DFT results

crystal; system; functional; remark; thermodynamic threshold (T = 0 K) [eV]
gas-phase dissociative electron attachment e⁻ + MoEtCl → MoCl + C2H5⁻; -; PBE0-D3(BJ)//ωB97X-D3(BJ); not checked against measurements; 2.84
gas-phase ion-pair formation e⁻ + GeH3(iBu) → GeH2(iBu)⁺ + H⁻ + e⁻; -; PBE0-D3(BJ)//ωB97X-D3(BJ); not checked against measurements; 9.71
dissociative ionization channel Ga(allyl)(g) + e⁻ → Ga⁺(g) + allyl(g) + 2 e⁻; -; ωB97M-V//ωB97X-D3(BJ); not checked against measurements; 8.16
the gas-phase ion-pair formation e⁻ + Fe(CO)4(CNMe) → Fe(CO)3(CNMe)⁻ + CO⁺ + e⁻; CNMe: methyl isocyanide; ωB97M-V//ωB97X-D3(BJ); "not checked against measurements; the double hybrid and the other functionals disagree"; 14.20
EI fragmentation PtBr + e⁻ → Br⁺ + Pt + 2e⁻ in the gas phase; -; PBE0-D3(BJ)//ωB97X-D3(BJ); "not checked against measurements; includes a large, rough spin-orbit shift; a ground state's spin is unsure"; 14.68
gas-phase DEA reaction SiClBr + e⁻ → SiBr⁻ + Cl; -; B2GP-PLYP-D3(BJ)//ωB97X-D3(BJ); not checked against measurements; 3.04
gas-phase dissociative electron attachment e⁻ + CuCp → Cu + Cp⁻; -; B2GP-PLYP-D3(BJ)//ωB97X-D3(BJ); not checked against measurements; 0.53
free-electron attachment to gas-phase Pd(CO) producing the atomic palladium anion and neutral CO; -; PBE0-D3(BJ)//ωB97X-D3(BJ); not checked against measurements; 1.40
the gas-phase dissociative ionization e⁻ + WF2(NH2) → WF(NH2) + F⁺ + 2 e⁻; -; CCSD(T)//ωB97X-D3(BJ); "not checked against measurements; a ground state's spin is unsure"; 23.07
the gas-phase dissociative ionization e⁻ + GeH3(NHtBu) → GeH3 + NHtBu⁺ (rearranged) + 2 e⁻; -; ωB97M-V//ωB97X-D3(BJ); not checked against measurements; 8.19
gas-phase dissociative ionization e⁻ + Cu(acac)(C2H4) → Cu(C2H4) + acac⁺ (rearranged) + 2 e⁻; acac: acetylacetonato; r2SCAN-D4//ωB97X-D3(BJ); not checked against measurements; 13.46
gas-phase electron-impact dissociative ionization e + HfCl3(NCO) → HfCl3⁺ + NCO + 2e; -; B2GP-PLYP-D3(BJ)//ωB97X-D3(BJ); not checked against measurements; 13.38
gas-phase ion-pair formation e⁻ + RuCp(allyl) → Ru(allyl)⁺ + Cp⁻ + e⁻; -; ωB97M-V//ωB97X-D3(BJ); not checked against measurements; 9.05
Br-atom loss on electron ionization of gaseous SiBr3I (products: SiBr2I⁺ + Br + 2 e⁻); -; ωB97M-V//ωB97X-D3(BJ); not checked against measurements; 11.10
ion-pair production in the gas phase (e + SOF → SF⁺ + O⁻ + e); -; ωB97M-V//ωB97X-D3(BJ); not checked against measurements; 14.05
gas-phase DEA reaction CoClBr2 + e⁻ → CoBr2⁻ + Cl; -; B2GP-PLYP-D3(BJ)//ωB97X-D3(BJ); not checked against measurements; -1.12
dissociative attachment (e + B(SiH3) → SiH3⁻ + B, gas phase); -; ωB97M-V//ωB97X-D3(BJ); "not checked against measurements; a structure keeps a stray imaginary mode"; 1.13
F-atom loss on electron ionization of gaseous SF5 (products: SF4⁺ + F + 2 e⁻); -; B2GP-PLYP-D3(BJ)//ωB97X-D3(BJ); not checked against measurements; 13.33
the gas-phase ion-pair formation e⁻ + MoO2(acac)2 → MoO(acac)2⁺ + O⁻ + e⁻; acac: acetylacetonato; PBE0-D3(BJ)//ωB97X-D3(BJ); not checked against measurements; 9.22
gas-phase dissociative electron attachment e⁻ + PMe2(iPr) → PMe(iPr) + CH3⁻; -; r2SCAN-D4//ωB97X-D3(BJ); not checked against measurements; 2.98
gas-phase DEA reaction InF2(NH2) + e⁻ → InF(NH2)⁻ + F; -; B2GP-PLYP-D3(BJ)//ωB97X-D3(BJ); not checked against measurements; 2.16
gas-phase dissociative electron attachment e⁻ + Si(OH)3(OMe) → Si(OH)3 + OCH3⁻; -; r2SCAN-D4//ωB97X-D3(BJ); not checked against measurements; 3.55
gas-phase dissociative ionization e⁻ + SiCpH → SiCp⁺ + H + 2 e⁻; -; B2GP-PLYP-D3(BJ)//ωB97X-D3(BJ); not checked against measurements; 8.00
GeF + I⁺ + 2e⁻ channel in the electron ionization of gas-phase GeFI; -; r2SCAN-D4//ωB97X-D3(BJ); not checked against measurements; 13.35